formula & symmetry & system & theory & remark & result & measured \\
\hline
amorphous hydrogenated silicon carbide (a-SiC:H) containing 42 at.% hydrogen (Si$_{40}$C$_{44}$H$_{60}$ model) & - & one HF molecule, at the minimum-energy site of one simulation cell, centre 2.5 Å from the closest atom of the guest-free glass, closest contact H···C = 1.87 Å & r2SCAN on r2SCAN+rVV10 geometries & not checked against measurements; the glass is a bond-switching model & solution energy (relative to the free gas, negative if bound) -0.32 eV & - \\
α-SiO$_{2}$(0001) (quartz) with 9.7 geminal Si–OH groups per nm² & - & N atom (in C12H31N4W; bonded to C and W; N-C 1.45 Å, N-W 1.76 Å) of reacted W(NtBu)2(NMe2)2 (turned into C12H31N4W (with H from the slab, on O)), at a coverage of 0.70/nm² & PBEsol ΔSCF on r2SCAN+rVV10 geometries & not checked against measurements; other products may be lower & core-level N 1s binding-energy shift (relative to N bonded to C and W in gaseous W(NtBu)2(NMe2)2) 0.53 eV & - \\
aqueous-phase reaction of F⁻ with SiH$_{2}$(OH)-SiH$_{2}$OH (Si cluster model) that breaks the Si-Si bond & - & with 3 extra explicit water molecules and 1 M etchant, via an associative route & ωB97M-V/SMD//B3LYP-D4 & this method missed its lab check; the change with temperature is unreliable & ΔG‡ at 80 °C (maximum rise in G from the reactants or any prior minimum) 73.9 kJ mol⁻¹; log₁₀(k$_{TST}$/s⁻¹) per bond (80 °C, [etchant] = 1 M) 1.9 & - \\
the gas-phase dissociative electron attachment e⁻ + SiBr(OMe) → Si(OMe) + Br⁻ & - & - & ωB97M-V//ωB97X-D3(BJ) & not checked against measurements & thermodynamic threshold (T = 0 K) 0.74 eV & - \\
gaseous pyrrole & - & C atom (bonded to H and 2 C; one of 2 alike), free molecule & PBEsol ΔSCF on r2SCAN+rVV10 geometries & - & C 1s CEBE (vs. vacuum, calibrated to one measured line) 289.98 eV; C 1s CLS relative to C coordinated to 4 H in an isolated CH$_{4}$ molecule -0.86 eV & - \\
clean (111) surface of copper in comparison with amorphous Al$_{2}$O$_{3}$ bearing 7.2 OH per square nanometer & - & initial uptake of HfCl4 after the inhibitor acetic acid (100 Pa; a layer with a one-molecule gap in each cell wherever it stays), precursor partial pressure 10 Pa & transition-state theory on r2SCAN+rVV10 (no better than guessing on published processes) & this method missed its lab check on sticking probabilities; first steps on ideal surfaces, not a film's selectivity; one patch of a glass that a learned potential made; the limits are for a further step that takes 1 s or no time; the slab has a lower form; this approach missed its lab check on selectivity; uptake on Al2O3 is rough; uptake on Cu(111) is rough & log10 uptake-rate ratio, Cu(111) over Al$_{2}$O$_{3}$, at 250 °C (lower bound) 0.0; log10 uptake-rate ratio, Cu(111) over Al$_{2}$O$_{3}$, at 350 °C (lower bound) 0.0; upper limit of the common logarithm of the uptake rate on Cu(111) divided by that on Al$_{2}$O$_{3}$, 250 °C 6.8; upper limit of the common logarithm of the uptake rate on Cu(111) divided by that on Al$_{2}$O$_{3}$, 350 °C 6.5 & - \\
2H-aluminum nitride & - & antisite nitrogen on the aluminum sublattice (N$_{Al}$), charge -2, spin 1, about Cs symmetry, nucleus: Al with 4 N at 1.88 to 1.89 Å, 4.47 Å from the atom with the most spin, mean of 2 alike & PBEsol on HSE06 geometries & - & aluminum-27 nuclear quadrupole coupling eQV_zz/h -0.88 MHz; net unpaired spin inside the atomic Voronoi polyhedron 0.003 electrons & - \\
the Si-terminated fluorite CoSi2(111) / 4 atomic planes of bcc W(110) / Si-terminated fluorite CoSi2(111) junction & - & listed from the bottom up, matched at 8:15:8 surface cells, strained by up to 3.4%, each crystal's close-packed rows turned from the last one's by 5° then 5°, the two leads aligned & r2SCAN meta-GGA & an idealized interface & interlayer spacing (between the lower CoSi2 and the W) 2.08 Å; shortest Si–W distance across the interface between the lower CoSi$_{2}$ and the W layer 2.37 Å; shortest Co–W distance across the interface between the lower CoSi$_{2}$ and the W layer 2.74 Å & - \\
4H-SiC & P63mc & Zn on Si's site, 4H polytype, charge +1, spin 3/2, on the hexagonal site of Si, about C3v symmetry, nucleus: C with 3 Si at 1.87 Å and 1 Zn at 2.08 Å, with the most spin, mean of 4 alike & HSE06 hybrid DFT & - & ¹³C hyperfine tensor eigenvalue with the smallest absolute value -0.75 MHz; A(¹³C) principal value (second largest in magnitude) -1.01 MHz; largest-magnitude principal component of the carbon-13 HFC tensor 36.5 MHz; part of the ¹³C hyperfine constant a$_{iso}$ due to core-electron spin polarization -16.5 MHz & - \\
amorphous HfO$_{2}$ film surface with an areal OH density of 6.7/nm² & - & reaction O-H* + Hf(MeCp)2Me(OMe) → O-Hf(MeCp)2(OMe)* + CH4 (Hf(MeCp)2Me(OMe) = methoxo(methyl)bis(methylcyclopentadienyl)hafnium), 1.19 nm² periodic slab, gas held at 10 Pa & transition-state theory on optB88-vdW//r2SCAN+rVV10 & not checked against measurements; one patch of a glass that a learned potential made; with estimated vibrations & Arrhenius-form activation energy for release of the gaseous product from the surface at 250 °C 0.35 eV; common logarithm of k$_{des}$ in s⁻¹ for the volatile product at 250 °C 12.3 & - \\
isolated Rh⁰–Hg⁰ atom pair & - & lowest state identified, spin-unrestricted SCF & scalar-relativistic MP2 & unlike r2SCAN's & number of unpaired electrons (n$_{α}$ − n$_{β}$) at r = 1.2 Å 5; number of unpaired electrons (n$_{α}$ − n$_{β}$) at r = 2.6 Å 1 & - \\
amorphous 2:3:1 indium-gallium-zinc oxide & - & In atom (bonded to 6 O; 3.58 Å from the defect) at interstitial H (charge -1; as H on metal; nearest metals In at 1.8 Å, In at 2.1 Å, Ga at 2.9 Å, In at 3.0 Å and Ga at 3.4 Å) & HSE06 on r2SCAN geometries & such values missed their lab check, which had only other elements; a learned potential made the glass; usually not the lowest form at this charge & nuclear quadrupole interaction constant C_Q(¹¹⁵In) -299 MHz & - \\
cubic Mo (molybdenum) & Im$\bar{3}$m, #229 & (701)-oriented surface, vicinal to (100), no surface reconstruction & LDA on rescaled PBEsol geometries & not checked against measurements & specific surface energy 3.69 J/m2 & Mo (bcc, Im-3m): mean surface energy 2.2 J/m² \\
amorphous In-Zn oxide (In:Zn = 1:1) & - & O atom (neighbours Zn at 1.90 Å (which has 4 O), Zn at 1.99 Å (4 O), Zn at 2.01 Å (4 O), Zn at 2.05 Å (4 O); 2.31 Å from the defect) at interstitial H (charge -1; as H on metal; nearest metals Zn at 1.8 Å, In at 1.9 Å, Zn at 2.0 Å, Zn at 3.0 Å and In at 3.1 Å) & r2SCAN meta-GGA & not checked against measurements; a learned potential made the glass; it may ionize in a larger cell; usually not the lowest form at this charge; without the cell's charged background, about 0.2 eV higher per unit of positive charge; with the core hole its sign may differ & initial-state O 1s binding energy relative to the average for oxygen in the defect-free film -0.20 eV; initial-state O 1s core-level binding energy shift relative to the same atom in the defect-free structure -0.53 eV & - \\
amorphous InGaZnO4 of low density (5.53 g/cm³) & - & O atom (bonded to 1 In, 1 Ga and 2 Zn; 3.26 Å from the defect) at an O vacancy (charge +2; the missing O was bonded to 3 In; nearest metals In at 2.3 Å, In at 2.4 Å, In at 3.0 Å, Ga at 3.5 Å and In at 3.6 Å) & r2SCAN meta-GGA & such values missed their lab check; a learned potential made the glass; includes a lasting rearrangement of the glass & nuclear quadrupole coupling constant C_Q of ¹⁷O -2.12 MHz; asymmetry parameter of the nuclear quadrupole interaction 0.51 & - \\
Rb3Cu8S6 & C2/m & r2SCAN structure, axes b < c < a & DFT (PBEsol) & - & average carrier speed at the Fermi level 2.27 ×10⁵ m/s & - \\
wurtzite Al$_{0.67}$Sc$_{0.33}$N(0001) film sandwiched between two Mo(110) electrodes under short-circuit boundary conditions & - & 8 cation layers thick, ordered alloy with zigzag minority-cation chains, bcc Mo strained to match the film, abrupt interfaces, single domain & PBEsol with a finer k-mesh on r2SCAN+rVV10 geometries & the same calculation in HSE06 missed its lab check & φ$_{Bn}$ at the interface where P points from the electrode into the film 0.83 eV; Schottky barrier for electrons Φ$_{Bn}$ (P toward the contact) 1.16 eV; hole barrier height for polarization directed away from the interface 2.03 eV; hole Schottky barrier height with polarization pointing toward the interface 1.70 eV & - \\
gaseous ReCl3 & - & - & PBE0-D3(BJ) & a ground state's spin is unsure & μ 0.93 D; orbital energy of the HOMO -6.88 eV; calculated E$_{gap}$ (HOMO-LUMO) 3.17 eV; ZPE 8.7 kJ mol⁻¹; standard-state entropy at 298 K 361 J/(mol K); ω of the strongest IR band (harmonic) 407 1/cm & - \\
H_i near the SiO$_{2}$/Si$_{0.5}$Ge$_{0.5}$(001) interface, Si$_{0.5}$Ge$_{0.5}$ strained to Si & - & 2.1 Å into the Si0.5Ge0.5 from interface 1, bonded to 2 Si at charge +1, bonded to 1 Si at charge -1, Fermi level at the VBM of Si0.5Ge0.5, against H2 molecules & HSE06 hybrid DFT & one site in one model; its depth differs with its charge; not checked against measurements & defect formation energy in charge state -1 1.53 eV & - \\
bare TiN(100) & - & tricarbonyl(trimethylenemethane)ruthenium adsorbed on a full inhibitor layer of 1,2,4-triazole (bound by triazole → C2H2N3* + ½ H2; 5.6 per nm²), 1.78 nm² cell & transition-state theory on r2SCAN+rVV10 & not checked against measurements; with estimated vibrations & k$_{B}$ T² d ln k$_{des}$/dT for molecular desorption at 250 °C 0.54 eV; log10 of the pre-exponential factor for molecular desorption in s⁻¹ at 250 °C 17.6; base-10 logarithm of the rate constant for desorption of the intact molecule in s⁻¹ at 150 °C 11.1; base-10 logarithm of the rate constant for desorption of the intact molecule in s⁻¹ at 250 °C 12.4 & - \\
cubic aluminum phosphide & - & substitutional germanium on the aluminum site (Ge$_{Al}$), +1 charge state, 1 × 10²⁰ defects per cm³, excluding phonon scattering by free carriers & HSE06 (partly with r2SCAN force constants) + T-matrix and Boltzmann transport & the same calculation in r2SCAN missed its lab check on dopants that give free carriers; the defect's scattering is probably a little low & relative decrease in lattice thermal conductivity κ$_{L}$ at 300 K 38 %; defect contribution to the thermal resistivity at 300 K 5.9 m K/kW & - \\
co-substituted orthorhombic HfO$_{2}$ (space group Pbcn, No. 60) with 12.5% Sc occupancy of the cation sites and 6.25% F occupancy of the anion sites & - & σ = 0, single SQS configuration, Hf$_{28}$Sc$_{4}$O$_{60}$F$_{4}$ & HSE06 on r2SCAN+rVV10 geometries & not checked against measurements & calculated energy gap (counting any defect levels) 6.51 eV & - \\
wurtzite indium nitride & - & substitutional phosphorus on the indium site (P$_{In}$), defect charge +2, conc. 1E20 cm-3, w/o free-carrier scattering, directional avg. & HSE06 (partly with r2SCAN force constants) + T-matrix and Boltzmann transport & the same calculation in r2SCAN missed its lab check on dopants that give free carriers; the defect's scattering is probably a little low & κ$_{L}$ (300 K, boundary MFP 20 nm) 8.94 W/(m·K); κ$_{L}$ (300 K, boundary MFP 100 nm) 18.2 W/(m·K); κ$_{L}$ (300 K, boundary MFP 1000 nm) 35.2 W/(m·K) & - \\
YAG (YAG) & - & silicon in an interstitial position (Si$_{i}$), each chemical potential set to the energy per atom of the pure element & rev-vdW-DF2 with HSE06 band edges & a lower state may be missing; an unsure finite-size correction; not checked against measurements & defect formation energy with E$_{F}$ halfway between the VBM and CBM 2.96 eV; stable charge state q at midgap E$_{F}$ 4 e & - \\
isolated Rb⁰–Lu⁰ atom pair & - & lowest state identified, spin-unrestricted SCF & scalar-relativistic MP2 & unlike r2SCAN's & number of unpaired electrons (n$_{α}$ − n$_{β}$) at r = 1.2 Å 2; number of unpaired electrons (n$_{α}$ − n$_{β}$) at r = 1.3 Å 2; number of unpaired electrons (n$_{α}$ − n$_{β}$) at r = 1.4 Å 2; number of unpaired electrons (n$_{α}$ − n$_{β}$) at r = 1.5 Å 2 & - \\
gas-phase dissociation CoH(chd) → CoH + chd & - & chd: 1,3-cyclohexadiene & r2SCAN-D4//ωB97X-D3(BJ) & not checked against measurements & bond dissociation energy at 0 K 2.08 eV & - \\
Ir(111) (clean surface) & - & surface Ir atom (bonded to 9 Ir, and to 2 C of the adsorbate; level with the adsorbate-free surface's top heavy atom; one of 2 alike) beside intact adsorbed benzotriazole, at a coverage of 0.98/nm² & r2SCAN on r2SCAN+rVV10 geometries & - & Bader atomic charge q(Ir) in the electronic ground state 0.02 e; QTAIM charge of Ir in the presence of the core hole, including the hole's charge -0.14 e; difference between the highest and lowest initial-state Ir 4f7/2 shifts of like atoms 0.09 eV & - \\
orthorhombic Tl$_{2}$PdSe$_{2}$ & Pbam, #55 & structure optimized with r2SCAN, axes chosen so that b > a > c & PBEsol + Boltzmann transport with a constant mean free path & the same calculation in r2SCAN missed its lab check; without dispersion, so weakly bound layers or chains may lie too far apart; it has a gap, or nearly one, in some functional, so may be no metal; so anisotropic that a polycrystal's value can lie far from the mean & 1/(e·abs(mean R$_{H}$)) at 295 K 0.0699 ×10²² cm⁻³; 295 K Hall mobility per nm of MFP 6.92 cm² V⁻¹ s⁻¹ & - \\
atomically smooth, adsorbate-free Si-terminated PdSi(001) with the MnP structure & - & (Pd) subsurface layer 0.73 Å below the top layer as cut, p(1×1) cell & r2SCAN meta-GGA & not checked against measurements & interband reflection fraction for electrons 0.12 & - \\
trigonal Ni$_{2}$Al$_{3}$ & P$\bar{3}$m1, #164 & bound C–vacancy pair, with the vacancy on the Al site,, symmetry-distinct Al site of lowest energy, 4 C–Ni and 1 C–Al contacts & r2SCAN meta-GGA & - & Bader charge on C -0.82 e; carbon atomic volume V from Bader partitioning 11.4 Å³ & - \\
the reaction Al(C2H5)2* → Al(C2H5)* + C2H5* on Al-terminated RuAl(100) & - & - & rev-vdW-DF2 & this method puts whole depositions too far uphill & reaction energy for separately adsorbed reactants and products 0.24 eV & - \\
isolated Mo⁰–Sn⁰ atom pair & - & lowest state identified, spin-unrestricted SCF & scalar-relativistic MP2 & unlike r2SCAN's & number of unpaired electrons (n$_{α}$ − n$_{β}$) at r = 0.4 Å 0.00; number of unpaired electrons (n$_{α}$ − n$_{β}$) at r = 0.45 Å 0.00; number of unpaired electrons (n$_{α}$ − n$_{β}$) at r = 1.4 Å 0.00; number of unpaired electrons (n$_{α}$ − n$_{β}$) at r = 2 Å 2 & - \\